First-principles data

With SevenNet-l3i5 (machine-learned potential), we obtain for trigonal C₃FLaLiO₉Y (P3m1) a formation energy of -2.4 eV/atom.
Calculations on tetragonal ZrTa₃C₄ (zirconium tantalum carbide) (I4/mmm) with GGA-PBEsol yield a formation energy of -0.8 eV/atom.
With r²SCAN, we obtain for rhombohedral LiCl₃ (lithium chloride) (R-3m) a formation energy of -1.0 eV/atom.
With PET-OMAD-S (machine-learned potential), we obtain for tetragonal intermetallic Pt₂PdZn₄ (I4/mmm) a formation energy of -0.5 eV/atom.
With PET-MAD-S 1.6 (machine-learned potential), we obtain for orthorhombic As₃In₄Sb (Amm2) a formation energy of -0.3 eV/atom.
With OFR2, we obtain for L21 Fe₂GaMn (remark: not the ground state) a formation energy of -0.1 eV/atom.
With LDA, we obtain for cubic intermetallic AuRhCuZn (F-43m) a formation energy of -0.2 eV/atom.
With PBEsol+D3, we obtain for Bi2InTe3SeCl (Cm) a formation energy of -0.4 eV/atom.
With MACE-MPA-0 (machine-learned potential), we obtain for Pb9Te2Se (C2/m) a formation energy of -0.1 eV/atom.
Calculations on orthorhombic Mg₄SSeTe₂ (Amm2) with r²SCAN+SOC yield a formation energy of -1.3 eV/atom.
With r²SCAN, we obtain for Pb3SeTe2 (Immm) a formation energy of -0.6 eV/atom.
Calculations on MoRu3 (P63/mmc) with PET-OMAD-S (machine-learned potential) yield a formation energy of -0.1 eV/atom.
With r²SCAN, we obtain for rhombohedral ZnScSe₂ (zinc scandium selenide) (R-3m) a formation energy of -1.2 eV/atom.
With r²SCAN, we obtain for Y6BiO12 (R-3) a formation energy of -3.3 eV/atom.
With GGA-PBEsol, we obtain for hexagonal intermetallic La₂Ni₃Ga (P-6m2) a formation energy of -0.4 eV/atom.
Calculations on rhombohedral MgPb₃S₃Se (R3m) with HSE yield a formation energy of -0.8 eV/atom.